1. gas-phase formation of GaF₂I and HF from GaF₃ and HI by protonolysis: CCSD(T)//ωB97X-D3(BJ) enthalpy of reaction at 298 K -50.3 kJ mol⁻¹
2. A-type La₂O₃, substitutional Zn on the La site (Zn(La)), N↑ − N↓ equivalent to 1 μB at q = -2 and 0 μB at q = -3: HISS (remark: one charge is never the lowest (negative U); such barriers missed their lab check, and real ones can be far lower) classical thermal barrier for electron capture from the 1D configuration-coordinate model, starting charge state -2 0.06 eV, Marcus-theory energy barrier to electron capture, initial charge -2 0.07 eV
3. OH-terminated amorphous HfO₂ (6.7 OH nm⁻²), reaction O-H* + Hf(MeCp)2Me(OMe) → O-Hf(MeCp)2(OMe)* + CH4 (Hf(MeCp)2Me(OMe) = methoxo(methyl)bis(methylcyclopentadienyl)hafnium) at a full inhibitor layer of trimethoxy(propyl)silane (bound by Si(nPr)(OMe)3 + H* → SiC5H13O2* + CH4O; 2.5 per nm²), less one molecule per cell,, in-plane cell area 1.19 nm²: ωB97M-V//r2SCAN+rVV10 (remark: not checked against measurements; a spectator ligand has slipped on or left its metal; one patch of a glass that a learned potential made) saddle-point energy relative to the isolated reactants 0.94 eV, ΔE‡ (from the adsorbed state) 2.21 eV, transition-state destabilization by the inhibitor (positive if raised), inhibited minus uninhibited surface at their respective best sites 1.43 eV
4. gas-phase reaction SeClI → SeCl + I: a collision-limit estimate on ωB97M(2)//PBE0-D3(BJ) (remark: not checked against measurements; spin-orbit coupling is treated only roughly) upper-limit estimate of log10(k∞ / s⁻¹) at T = 200 °C -1.9, upper-limit estimate of log10(k∞ / s⁻¹) at T = 300 °C 1.1, upper-limit estimate of log10(k∞ / s⁻¹) at T = 400 °C 3.2